Relaxed structures from a DFT study of SiCl2N(CH3)2 adsorbed on Ni/Si-terminated NiSi(010) (axes b < a < c)

They can include metastable forms and reference structures, such as a clean host or a free molecule. Learned potentials proposed many of the starting structures, and made any amorphous part.

A slab (C2Cl2H6NNi40Si41), relaxed in rev-vdW-DF2 with the first 32 atoms held:
92
Lattice="11.2008 0 0 -5.6004 10.3126 0 0 0 25" pbc="T T F"
Ni 1.742 0.04 6
Ni 7.342 0.04 6
Si -0.473 0.931 6
Si 5.128 0.931 6
Ni 1.058 2.618 6
Ni 6.659 2.618 6
Si 3.273 3.509 6
Si 8.873 3.509 6
Ni 1.742 5.196 6
Ni 7.343 5.196 6
Si -0.473 6.087 6
Si 5.128 6.087 6
Ni 1.058 7.774 6
Ni 6.659 7.774 6
Si -2.328 8.666 6
Si 3.273 8.666 6
Si 2.328 1.647 7.682
Si 7.928 1.647 7.682
Ni -1.058 2.538 7.682
Ni 4.542 2.538 7.682
Si 0.473 4.225 7.682
Si 6.073 4.225 7.682
Ni -1.742 5.117 7.682
Ni 3.858 5.117 7.682
Si -3.273 6.803 7.682
Si 2.328 6.803 7.682
Ni -1.058 7.695 7.682
Ni 4.542 7.695 7.682
Si 0.473 9.382 7.682
Si 6.073 9.382 7.682
Ni -1.742 10.273 7.682
Ni 3.858 10.273 7.682
Ni 1.736 0.051 9.339
Si -0.454 0.933 9.338
Si 5.146 0.955 9.335
Ni 6.646 2.636 9.35
Si 8.837 3.507 9.335
Si -0.432 6.099 9.312
Ni 1.079 7.791 9.345
Si -2.362 8.668 9.308
Ni 7.361 0.052 9.355
Ni 1.074 2.633 9.379
Si 3.292 3.524 9.369
Ni 1.769 5.203 9.37
Ni 7.312 5.2 9.4
Si 5.095 6.088 9.393
Ni 6.626 7.779 9.367
Si 3.297 8.658 9.38
Ni -1.729 5.13 10.934
Ni -1.066 7.708 10.946
Ni -1.738 10.265 10.943
Si 2.343 1.626 11.044
Ni -1.076 2.528 10.982
Si 0.414 4.239 10.999
Si -3.217 6.848 10.983
Si 0.454 9.383 10.989
Si 6.058 9.377 11.039
Ni 3.873 10.293 11.022
Si 7.927 1.672 11.052
Ni 4.514 2.53 11.066
Si 6.053 4.172 11.091
Ni 3.891 5.125 11.148
Si 2.33 6.791 11.052
Ni 4.517 7.684 11.149
Ni 7.296 0.09 12.548
Ni 1.026 2.664 12.514
Ni 1.643 5.24 12.544
Ni 7.427 5.248 12.462
Ni 0.993 7.81 12.535
Ni 6.739 7.821 12.547
Ni 1.761 0.05 12.57
Si 5.168 0.863 12.608
Si 8.86 3.507 12.645
Si 3.113 8.707 12.617
Si -0.383 0.909 12.671
Ni 6.698 2.64 12.675
Si 3.143 3.516 12.693
Si -0.492 6.079 12.662
Si 5.306 6.072 12.735
Si -2.321 8.644 12.682
H 2.741 6.292 14.537
Si 4.276 3.874 14.707
N 4.794 5.686 14.663
H 3.903 7.59 14.945
C 3.649 6.533 15.115
Cl 6.062 2.878 15.213
H 6.861 5.492 15.172
H 6.16 7.112 15.435
C 5.972 6.031 15.52
H 3.455 6.365 16.183
Cl 3.139 3.671 16.439
H 5.755 5.769 16.567

A slab (C2Cl2H6NNi40Si41), relaxed in rev-vdW-DF2 with the first 32 atoms held:
92
Lattice="11.2008 0 0 -5.6004 10.3126 0 0 0 25" pbc="T T F"
Ni 1.742 0.04 6
Ni 7.342 0.04 6
Si -0.473 0.931 6
Si 5.128 0.931 6
Ni 1.058 2.618 6
Ni 6.659 2.618 6
Si 3.273 3.509 6
Si 8.873 3.509 6
Ni 1.742 5.196 6
Ni 7.343 5.196 6
Si -0.473 6.087 6
Si 5.128 6.087 6
Ni 1.058 7.774 6
Ni 6.659 7.774 6
Si -2.328 8.666 6
Si 3.273 8.666 6
Si 2.328 1.647 7.682
Si 7.928 1.647 7.682
Ni -1.058 2.538 7.682
Ni 4.542 2.538 7.682
Si 0.473 4.225 7.682
Si 6.073 4.225 7.682
Ni -1.742 5.117 7.682
Ni 3.858 5.117 7.682
Si -3.273 6.803 7.682
Si 2.328 6.803 7.682
Ni -1.058 7.695 7.682
Ni 4.542 7.695 7.682
Si 0.473 9.382 7.682
Si 6.073 9.382 7.682
Ni -1.742 10.273 7.682
Ni 3.858 10.273 7.682
Ni 7.372 0.043 9.343
Si 5.159 0.943 9.325
Si 3.254 3.518 9.33
Ni 7.352 5.203 9.345
Si -0.446 6.101 9.337
Si -2.355 8.669 9.329
Ni 1.722 0.049 9.359
Si -0.494 0.925 9.38
Ni 1.041 2.622 9.352
Ni 6.673 2.628 9.362
Si 8.868 3.499 9.355
Ni 1.749 5.208 9.351
Si 5.136 6.117 9.353
Ni 1.083 7.799 9.391
Ni 6.648 7.792 9.362
Si 3.309 8.676 9.389
Ni -1.748 10.288 10.947
Si 2.352 1.677 11.013
Ni 4.532 2.561 10.98
Si 0.463 4.21 11.027
Si 6.082 4.217 11.027
Ni -1.722 5.115 10.992
Ni 3.887 5.126 10.996
Si -3.243 6.795 11.018
Si 2.357 6.792 11.047
Ni -1.077 7.707 10.983
Si 0.428 9.437 11.009
Si 7.91 1.595 11.075
Ni -1.078 2.534 11.058
Ni 4.514 7.713 11.148
Si 6.097 9.355 11.073
Ni 3.89 10.262 11.149
Ni 1.01 7.824 12.477
Ni 1.831 0.087 12.559
Si 5.1 0.936 12.626
Si -0.271 0.971 12.608
Ni 6.627 2.637 12.583
Ni 1.137 2.695 12.589
Si 8.77 3.492 12.64
Ni 1.738 5.223 12.555
Ni 7.365 5.223 12.569
Si 5.246 6.027 12.642
Si -0.402 6.072 12.632
Ni 6.715 7.777 12.577
Ni 7.221 0.076 12.712
Si 3.271 3.523 12.689
Si -2.362 8.624 12.664
Si 3.12 8.679 12.766
N 3.478 8.661 14.698
H 5.364 9.666 14.746
Si 2.335 10.234 14.787
H 5.439 7.892 14.947
H 3.467 6.561 15.018
H 1.845 7.316 15.016
C 4.868 8.801 15.2
C 2.888 7.445 15.332
Cl 9.212 1.358 15.65
H 4.852 8.931 16.293
H 2.931 7.549 16.426
Cl 1.019 9.803 16.353

A slab (C2Cl2H6NNi40Si41), relaxed in rev-vdW-DF2 with the first 32 atoms held:
92
Lattice="11.2008 0 0 -5.6004 10.3126 0 0 0 25" pbc="T T F"
Ni 1.742 0.04 6
Ni 7.342 0.04 6
Si -0.473 0.931 6
Si 5.128 0.931 6
Ni 1.058 2.618 6
Ni 6.659 2.618 6
Si 3.273 3.509 6
Si 8.873 3.509 6
Ni 1.742 5.196 6
Ni 7.343 5.196 6
Si -0.473 6.087 6
Si 5.128 6.087 6
Ni 1.058 7.774 6
Ni 6.659 7.774 6
Si -2.328 8.666 6
Si 3.273 8.666 6
Si 2.328 1.647 7.682
Si 7.928 1.647 7.682
Ni -1.058 2.538 7.682
Ni 4.542 2.538 7.682
Si 0.473 4.225 7.682
Si 6.073 4.225 7.682
Ni -1.742 5.117 7.682
Ni 3.858 5.117 7.682
Si -3.273 6.803 7.682
Si 2.328 6.803 7.682
Ni -1.058 7.695 7.682
Ni 4.542 7.695 7.682
Si 0.473 9.382 7.682
Si 6.073 9.382 7.682
Ni -1.742 10.273 7.682
Ni 3.858 10.273 7.682
Ni 7.324 0.044 9.346
Si -0.423 0.933 9.296
Ni 1.063 2.636 9.334
Ni 6.634 2.627 9.336
Si 3.251 3.517 9.341
Si 8.858 3.546 9.337
Si 5.154 6.093 9.337
Si 3.23 8.663 9.319
Ni 1.777 0.037 9.359
Si 5.112 0.912 9.373
Ni 1.727 5.218 9.393
Ni 7.35 5.217 9.38
Si -0.493 6.105 9.382
Ni 1.035 7.784 9.361
Ni 6.693 7.788 9.391
Si -2.287 8.661 9.384
Ni -1.068 2.525 10.935
Ni 4.539 7.71 10.944
Ni 3.873 10.294 10.915
Si 2.322 1.625 11.04
Si 7.937 1.647 10.964
Ni 4.504 2.523 11.019
Si 0.456 4.193 11.032
Si 6.01 4.207 11.005
Ni 3.85 5.126 10.996
Si 6.036 9.424 11.004
Ni -1.699 5.134 11.121
Si -3.23 6.819 11.084
Si 2.35 6.856 11.055
Ni -1.065 7.692 11.143
Si 0.489 9.347 11.07
Ni -1.716 10.257 11.115
Ni 7.412 0.103 12.521
Ni 6.668 2.647 12.53
Ni 1.757 5.227 12.516
Ni 7.304 5.194 12.502
Ni 6.599 7.836 12.519
Ni 1.642 0.103 12.588
Ni 1.022 2.628 12.569
Si 8.789 3.423 12.563
Si 5.186 6.07 12.621
Si 3.346 8.711 12.644
Si 5.238 0.94 12.656
Si 10.689 0.917 12.688
Si 3.167 3.472 12.665
Si -0.335 6.084 12.741
Ni 1.174 7.849 12.688
Si -2.467 8.713 12.748
H -3.113 5.875 14.508
N -1.004 6.233 14.679
Si -1.32 8.076 14.694
H -2.122 4.446 14.959
Cl 0.629 8.786 15.049
C -2.248 5.528 15.102
H 1.058 6.15 15.26
H 0.127 4.649 15.51
C 0.092 5.746 15.579
H -2.445 5.739 16.164
Cl -2.292 8.452 16.501
H -0.121 6.049 16.616

A slab (C2Cl2H6NNi40Si41), relaxed in rev-vdW-DF2 with the first 32 atoms held:
92
Lattice="11.2008 0 0 -5.6004 10.3126 0 0 0 25" pbc="T T F"
Ni 1.742 0.04 6
Ni 7.342 0.04 6
Si -0.473 0.931 6
Si 5.128 0.931 6
Ni 1.058 2.618 6
Ni 6.659 2.618 6
Si 3.273 3.509 6
Si 8.873 3.509 6
Ni 1.742 5.196 6
Ni 7.343 5.196 6
Si -0.473 6.087 6
Si 5.128 6.087 6
Ni 1.058 7.774 6
Ni 6.659 7.774 6
Si -2.328 8.666 6
Si 3.273 8.666 6
Si 2.328 1.647 7.682
Si 7.928 1.647 7.682
Ni -1.058 2.538 7.682
Ni 4.542 2.538 7.682
Si 0.473 4.225 7.682
Si 6.073 4.225 7.682
Ni -1.742 5.117 7.682
Ni 3.858 5.117 7.682
Si -3.273 6.803 7.682
Si 2.328 6.803 7.682
Ni -1.058 7.695 7.682
Ni 4.542 7.695 7.682
Si 0.473 9.382 7.682
Si 6.073 9.382 7.682
Ni -1.742 10.273 7.682
Ni 3.858 10.273 7.682
Si 5.12 0.944 9.347
Ni 6.65 2.627 9.334
Si 3.262 3.514 9.347
Si 8.849 3.531 9.326
Si -0.451 6.093 9.343
Ni 6.647 7.787 9.348
Si -2.354 8.678 9.338
Ni 7.349 0.044 9.37
Ni 1.736 0.05 9.361
Si -0.468 0.908 9.365
Ni 1.054 2.623 9.353
Ni 1.758 5.207 9.35
Ni 7.338 5.218 9.367
Si 5.129 6.099 9.354
Ni 1.078 7.788 9.399
Si 3.285 8.676 9.364
Si 7.955 1.65 11.014
Ni 4.508 2.54 11.023
Ni -1.067 2.558 10.956
Si 0.463 4.234 11.013
Si 6.085 4.17 11.023
Ni -1.716 5.128 11.016
Ni 3.89 5.111 11.043
Ni -1.081 7.702 10.982
Si 0.406 9.42 11.007
Ni -1.763 10.293 11.031
Si 2.306 1.643 11.061
Si -3.27 6.822 11.054
Si 2.375 6.787 11.058
Ni 4.53 7.692 11.075
Si 6.085 9.347 11.061
Ni 3.89 10.259 11.102
Ni 7.292 0.093 12.526
Ni 7.401 5.176 12.535
Ni 1.039 7.839 12.482
Ni 1.71 0.062 12.616
Si -0.413 1.011 12.624
Ni 6.688 2.626 12.574
Ni 1.051 2.694 12.583
Ni 1.725 5.225 12.568
Si 5.323 6.022 12.58
Si -0.397 6.092 12.644
Si -2.381 8.645 12.643
Si 5.17 0.933 12.696
Si 8.847 3.436 12.677
Si 3.198 3.49 12.686
Ni 6.673 7.816 12.731
Si 3.177 8.695 12.725
N 3.82 8.515 14.602
H 3.558 6.381 14.667
Si 5.766 8.345 14.676
H 9.272 0.304 15.004
H 2.082 7.343 14.967
C 3.166 7.284 15.158
H 2.17 9.677 15.274
C 3.267 9.67 15.381
Cl -4.851 10.093 15.72
Cl 6.064 6.936 16.217
H 3.36 7.217 16.236
H 3.535 9.557 16.441

A slab (C2Cl2H6NNi40Si41), relaxed in rev-vdW-DF2 with the first 32 atoms held:
92
Lattice="11.2008 0 0 -5.6004 10.3126 0 0 0 25" pbc="T T F"
Ni 1.742 0.04 6
Ni 7.342 0.04 6
Si -0.473 0.931 6
Si 5.128 0.931 6
Ni 1.058 2.618 6
Ni 6.659 2.618 6
Si 3.273 3.509 6
Si 8.873 3.509 6
Ni 1.742 5.196 6
Ni 7.343 5.196 6
Si -0.473 6.087 6
Si 5.128 6.087 6
Ni 1.058 7.774 6
Ni 6.659 7.774 6
Si -2.328 8.666 6
Si 3.273 8.666 6
Si 2.328 1.647 7.682
Si 7.928 1.647 7.682
Ni -1.058 2.538 7.682
Ni 4.542 2.538 7.682
Si 0.473 4.225 7.682
Si 6.073 4.225 7.682
Ni -1.742 5.117 7.682
Ni 3.858 5.117 7.682
Si -3.273 6.803 7.682
Si 2.328 6.803 7.682
Ni -1.058 7.695 7.682
Ni 4.542 7.695 7.682
Si 0.473 9.382 7.682
Si 6.073 9.382 7.682
Ni -1.742 10.273 7.682
Ni 3.858 10.273 7.682
Si -0.435 0.959 9.313
Ni 1.078 2.641 9.347
Si 8.875 3.541 9.343
Ni 7.351 5.204 9.347
Si 5.154 6.068 9.326
Ni 1.027 7.78 9.341
Si 3.212 8.672 9.308
Ni 1.775 0.053 9.381
Ni 7.312 0.055 9.378
Si 5.093 0.932 9.394
Ni 6.637 2.624 9.375
Si 3.286 3.496 9.37
Ni 1.747 5.208 9.363
Si -0.478 6.088 9.36
Ni 6.677 7.78 9.375
Si -2.312 8.681 9.363
Ni 4.512 7.675 10.888
Ni 3.873 10.292 10.917
Si 7.989 1.682 10.991
Ni -1.053 2.573 10.979
Si 0.513 4.215 11.045
Si 6.026 4.23 11.017
Ni 3.854 5.117 10.999
Si 5.994 9.404 10.975
Si 2.331 1.646 11.066
Ni 4.506 2.518 11.138
Ni -1.692 5.135 11.085
Si -3.291 6.743 11.068
Si 2.323 6.847 11.057
Ni -1.093 7.689 11.065
Si 0.479 9.323 11.059
Ni -1.697 10.268 11.182
Ni 7.477 0.05 12.47
Ni 1.607 0.092 12.543
Ni 6.718 2.673 12.514
Ni 6.488 7.789 12.478
Ni 1.03 2.641 12.591
Ni 7.288 5.189 12.584
Ni 1.799 5.252 12.589
Si -0.266 6.104 12.615
Si -2.626 8.639 12.552
Si 3.365 8.635 12.623
Si 5.351 0.905 12.7
Si 10.685 0.934 12.681
Si 3.176 3.495 12.73
Si 8.84 3.491 12.688
Si 5.119 6.01 12.698
Ni 1.135 7.892 12.781
Si 0.135 8.829 14.529
H 3.02 0.353 14.619
N 5.162 0.39 14.592
Cl -1.956 8.011 14.81
H 7.221 0.847 15.024
H 6.099 2.235 15.118
C 3.856 0.731 15.227
C 6.216 1.162 15.341
H 3.771 1.827 15.282
H 3.801 0.301 16.238
H 6.098 0.982 16.417
Cl 0.789 8.554 16.506
